Within HISS, ordered Ga0.8Al0.2N in I-4 is found to have an elastic constant C13 of 169.7 GPa, an elastic constant C33 of 317.2 GPa, an elastic constant C44 of 183.7 GPa, a Poisson's ratio (Voigt–Reuss–Hill average) of 0.256, an empirically predicted hardness H_V of 19.23 GPa and a longitudinal sound velocity v_l (polycrystalline) of 8.259 km s⁻¹.

SrInO6I in P312 was studied in GAM, where its elastic constant C13 equals 42.85 GPa, its elastic constant C33 equals 91.07 GPa, its elastic constant C44 equals 34.31 GPa, its Poisson's ratio (Voigt–Reuss–Hill average) equals 0.291, its longitudinal sound velocity v_l (polycrystalline) equals 5.142 km s⁻¹ and its S-wave velocity of the polycrystalline material equals 2.792 km s⁻¹.

HfPdGe2 in P4/mmm was studied in PBEsol, where its elastic constant C13 equals 115.2 GPa, its elastic constant C33 equals 195.1 GPa, its elastic constant C44 equals 35.89 GPa, its directionally averaged bare plasma frequency equals 6.170 eV, its Drude plasma frequency for light polarized in the basal plane equals 5.629 eV and its intraband plasma frequency ω_p (E ∥ c) equals 7.131 eV.

Within PBEsol, NaMgBN2 in I-4m2 is found to have an elastic constant C13 of 53.42 GPa, an elastic constant C33 of 109.9 GPa, an elastic constant C44 of 7.45 GPa and a Poisson's ratio (Voigt–Reuss–Hill average) of 0.404.

Within PBEsol, BaRh2Ga intermetallic in R-3m is found to have an elastic constant C13 of 21.54 GPa, an elastic constant C33 of 106.7 GPa, an elastic constant C44 of 10.98 GPa, a directionally averaged bare plasma frequency of 3.760 eV, a Drude plasma frequency for light polarized in the basal plane of 4.424 eV and a directionally averaged resistivity–mean free path product of 16.04 10⁻¹⁶ Ω m².

Within PBEsol, TiPtPd2 intermetallic in P4/mmm is found to have an elastic constant C13 of 168.2 GPa, an elastic constant C33 of 342.6 GPa, an elastic constant C44 of 137.4 GPa, a directionally averaged bare plasma frequency of 2.629 eV, a Drude plasma frequency for light polarized in the basal plane of 2.683 eV and an intraband plasma frequency ω_p (E ∥ c) of 2.517 eV.

Within PBEsol, Ga2BP3 in P3m1 is found to have an elastic constant C13 of 48.37 GPa, an elastic constant C33 of 240.1 GPa, an elastic constant C44 of 59.79 GPa, a Poisson's ratio (Voigt–Reuss–Hill average) of 0.232, an empirically predicted hardness H_V of 9.896 GPa and a longitudinal sound velocity v_l (polycrystalline) of 6.917 km s⁻¹.

Within PBEsol, ScHfZnIn in P4mm is found to have an elastic constant C13 of 89.93 GPa, an elastic constant C33 of 107.5 GPa, an elastic constant C44 of 70.97 GPa, a directionally averaged bare plasma frequency of 2.837 eV, a Drude plasma frequency for light polarized in the basal plane of 3.015 eV and an intraband plasma frequency ω_p (E ∥ c) of 2.445 eV.

ZrAl2Mn3 in P4/mmm was studied in HSE06, where its elastic constant C13 equals 71.45 GPa, its elastic constant C33 equals 96.98 GPa, its elastic constant C44 equals 94.91 GPa, its maximum atom-resolved spin moment equals 4.219 Bohr magnetons and its Poisson's ratio (Voigt–Reuss–Hill average) equals 0.243.

magnesium zinc oxide (MgZn6O7) in R3m was studied in PBEsol, where its elastic constant C13 equals 96.30 GPa, its elastic constant C33 equals 227.6 GPa, its elastic constant C44 equals 34.71 GPa, its Poisson's ratio (Voigt–Reuss–Hill average) equals 0.369, its longitudinal sound velocity v_l (polycrystalline) equals 6.054 km s⁻¹ and its S-wave velocity of the polycrystalline material equals 2.761 km s⁻¹.

Within HSEsol, cesium scandium telluride (CsScTe2) in P6_3/mmc is found to have an elastic constant C13 of 20.84 GPa, an elastic constant C33 of 67.34 GPa, an elastic constant C44 of 21.81 GPa, a Poisson's ratio (Voigt–Reuss–Hill average) of 0.254, a longitudinal sound velocity v_l (polycrystalline) of 3.393 km s⁻¹ and a S-wave velocity of the polycrystalline material of 1.948 km s⁻¹.

Zr2PdCu in P4/mmm was studied in PBEsol, where its elastic constant C13 equals 130.1 GPa, its elastic constant C33 equals 152.4 GPa, its elastic constant C44 equals 40.49 GPa, its Poisson's ratio (Voigt–Reuss–Hill average) equals 0.411, its longitudinal sound velocity v_l (polycrystalline) equals 4.606 km s⁻¹ and its S-wave velocity of the polycrystalline material equals 1.790 km s⁻¹.

Within PBEsol, Ni4Cu3 in R3 is found to have an elastic constant C13 of 121.8 GPa, an elastic constant C33 of 362.9 GPa, an elastic constant C44 of 72.83 GPa, a maximum atom-resolved spin moment of 0.364 Bohr magnetons, a Poisson's ratio (Voigt–Reuss–Hill average) of 0.321 and a longitudinal sound velocity v_l (polycrystalline) of 5.776 km s⁻¹.

CaHfAu2 in P4/mmm was studied in PBEsol, where its elastic constant C13 equals 67.33 GPa, its elastic constant C33 equals 143.6 GPa, its elastic constant C44 equals 35.72 GPa, its directionally averaged bare plasma frequency equals 4.579 eV, its Drude plasma frequency for light polarized in the basal plane equals 5.237 eV and its intraband plasma frequency ω_p (E ∥ c) equals 2.840 eV.

SrMgAl2 in R3m was studied in PBEsol, where its elastic constant C13 equals 22.64 GPa, its elastic constant C33 equals 34.74 GPa, its elastic constant C44 equals 23.94 GPa, its directionally averaged bare plasma frequency equals 4.335 eV, its Drude plasma frequency for light polarized in the basal plane equals 4.390 eV and its directionally averaged resistivity–mean free path product equals 14.15 10⁻¹⁶ Ω m².

Li2BaTe2 in I4/mmm was studied in PBEsol, where its elastic constant C13 equals 19.47 GPa, its elastic constant C33 equals 57.15 GPa, its elastic constant C44 equals 15.55 GPa, its Poisson's ratio (Voigt–Reuss–Hill average) equals 0.261, its longitudinal sound velocity v_l (polycrystalline) equals 3.412 km s⁻¹ and its S-wave velocity of the polycrystalline material equals 1.939 km s⁻¹.

Hf2MoNi intermetallic in P4/mmm was studied in HSE06, where its elastic constant C13 equals 89.81 GPa, its elastic constant C33 equals 273.1 GPa, its elastic constant C44 equals 45.27 GPa, its Poisson's ratio (Voigt–Reuss–Hill average) equals 0.335, its longitudinal sound velocity v_l (polycrystalline) equals 4.322 km s⁻¹ and its S-wave velocity of the polycrystalline material equals 2.151 km s⁻¹.

TiCr2CN2 in P3m1 was studied in PBEsol, where its elastic constant C13 equals 164.4 GPa, its elastic constant C33 equals 803.0 GPa, its elastic constant C44 equals 216.4 GPa, its maximum atom-resolved spin moment equals 0.113 Bohr magnetons, its Poisson's ratio (Voigt–Reuss–Hill average) equals 0.240 and its longitudinal sound velocity v_l (polycrystalline) equals 9.881 km s⁻¹.

Ir3Zn intermetallic in P-6m2 was studied in PBEsol, where its elastic constant C13 equals 193.4 GPa, its elastic constant C33 equals 495.2 GPa, its elastic constant C44 equals 99.42 GPa, its Poisson's ratio (Voigt–Reuss–Hill average) equals 0.301, its longitudinal sound velocity v_l (polycrystalline) equals 5.030 km s⁻¹ and its S-wave velocity of the polycrystalline material equals 2.683 km s⁻¹.

Sr3Se2Te in P-3m1 was studied in r²SCAN, where its elastic constant C13 equals 27.50 GPa, its elastic constant C33 equals 68.38 GPa, its elastic constant C44 equals 34.07 GPa, its Poisson's ratio (Voigt–Reuss–Hill average) equals 0.230, its longitudinal sound velocity v_l (polycrystalline) equals 4.102 km s⁻¹ and its S-wave velocity of the polycrystalline material equals 2.429 km s⁻¹.

Sc3In3AlN7 in R3m was studied in PBEsol, where its elastic constant C13 equals 98.73 GPa, its elastic constant C33 equals 408.4 GPa, its elastic constant C44 equals 112.9 GPa, its Poisson's ratio (Voigt–Reuss–Hill average) equals 0.242, its longitudinal sound velocity v_l (polycrystalline) equals 7.663 km s⁻¹ and its S-wave velocity of the polycrystalline material equals 4.471 km s⁻¹.

IrCu intermetallic in R-3m was studied in PBEsol, where its elastic constant C13 equals 170.2 GPa, its elastic constant C33 equals 409.3 GPa, its elastic constant C44 equals 87.46 GPa, its Poisson's ratio (Voigt–Reuss–Hill average) equals 0.323, its longitudinal sound velocity v_l (polycrystalline) equals 5.055 km s⁻¹ and its S-wave velocity of the polycrystalline material equals 2.587 km s⁻¹.

rubidium tellurate in I4/mmm was studied in PBEsol, where its elastic constant C13 equals 22.92 GPa, its elastic constant C33 equals 75.77 GPa, its elastic constant C44 equals 15.63 GPa, its Poisson's ratio (Voigt–Reuss–Hill average) equals 0.253, its longitudinal sound velocity v_l (polycrystalline) equals 4.507 km s⁻¹ and its S-wave velocity of the polycrystalline material equals 2.593 km s⁻¹.

sodium strontium lead iodide (Na2SrPbI6) in R3 was studied in PBEsol, where its elastic constant C13 equals 13.46 GPa, its elastic constant C33 equals 21.72 GPa, its elastic constant C44 equals 6.88 GPa, its Poisson's ratio (Voigt–Reuss–Hill average) equals 0.356, its longitudinal sound velocity v_l (polycrystalline) equals 2.234 km s⁻¹ and its S-wave velocity of the polycrystalline material equals 1.055 km s⁻¹.